La12ZnSi5 (space group Immm) was studied in r2SCAN, where its average QTAIM charge of La equals 0.83 e, its average QTAIM charge of Zn equals -1.81 e and its average QTAIM charge of Si equals -1.63 e. Au1 Ga2 La1 Pt1 (space group P4/nmm) was studied in r2SCAN, where its average QTAIM charge of La equals 1.67 e, its average QTAIM charge of Pt equals -1.07 e, its average QTAIM charge of Au equals -1.36 e and its average QTAIM charge of Ga equals 0.38 e. Fe2 La1 Mg1 O6 (space group P1) was studied in r²SCAN+U, where its average QTAIM charge of La equals 2.15 e, its average QTAIM charge of Mg equals 1.77 e, its average QTAIM charge of Fe equals 1.92 e and its average QTAIM charge of O equals -1.29 e. Within r²SCAN+rVV10, Cd2 Cs2 S4 Sr1 (space group C2/m) is found to have an average QTAIM charge of Cs of 0.80 e, an average QTAIM charge of Sr of 1.52 e, an average QTAIM charge of Cd of 0.82 e and an average QTAIM charge of S of -1.19 e. Y3AuAl3Ge2 (space group P-62m) was studied in r2SCAN, where its average QTAIM charge of Y equals 1.57 e, its average QTAIM charge of Au equals -3.12 e, its average QTAIM charge of Al equals 0.91 e and its average QTAIM charge of Ge equals -2.16 e. Within r2SCAN, Ni2HfGa (space group Fm-3m) is found to have an average QTAIM charge of Ni of -0.75 e, an average QTAIM charge of Hf of 1.57 e and an average QTAIM charge of Ga of -0.07 e. Within r²SCAN+U+rVV10, chromium pentafluoride (space group Pbcm) is found to have an average QTAIM charge of Cr of 2.47 e and an average QTAIM charge of F of -0.49 e. Within r2SCAN, Nb3Rh3Pd2 (space group Immm) is found to have an average QTAIM charge of Nb of 1.18 e, an average QTAIM charge of Rh of -0.84 e and an average QTAIM charge of Pd of -0.51 e. Ir4InSn6 (space group I-42m) was studied in r2SCAN, where its average QTAIM charge of Ir equals -1.15 e, its average QTAIM charge of In equals 0.57 e and its average QTAIM charge of Sn equals 0.67 e. Ag1 Lu1 Pb1 (space group P$\bar{6}$2m) was studied in r2SCAN, where its average QTAIM charge of Lu equals 1.58 e, its average QTAIM charge of Ag equals -0.45 e and its average QTAIM charge of Pb equals -1.13 e. Ag1 La2 Sc1 (space group Imm2) was studied in r2SCAN, where its average QTAIM charge of La equals 0.61 e, its average QTAIM charge of Sc equals 0.52 e and its average QTAIM charge of Ag equals -1.69 e. Within r2SCAN, BiInTaO6 (space group P42nm) is found to have an average QTAIM charge of Bi of 2.27 e, an average QTAIM charge of In of 2.04 e, an average QTAIM charge of Ta of 3.03 e and an average QTAIM charge of O of -1.22 e. F2 O4 V3 (space group P$\bar{1}$) was studied in r²SCAN+U, where its average QTAIM charge of V equals 2.08 e, its average QTAIM charge of O equals -1.18 e and its average QTAIM charge of F equals -0.77 e. Within r²SCAN+U, Cs2NiU3O12 (space group R-3m) is found to have an average QTAIM charge of Cs of 0.91 e, an average QTAIM charge of Ni of 1.64 e, an average QTAIM charge of U of 3.04 e and an average QTAIM charge of O of -1.05 e. YSc12In3 (space group P4/mmm) was studied in r2SCAN, where its average QTAIM charge of Sc equals 0.62 e and its average QTAIM charge of In equals -2.41 e. Within r2SCAN, Ag3Au4Ga (space group Immm) is found to have an average QTAIM charge of Ag of 0.13 e, an average QTAIM charge of Au of -0.25 e and an average QTAIM charge of Ga of 0.60 e.